{"formula": "As diffusion in bulk fcc Ir", "xc": "DFT (r2SCAN)", "remark": "this method missed its lab check", "E_m of the substitutional As–Ir vacancy pair [eV]": 1.95}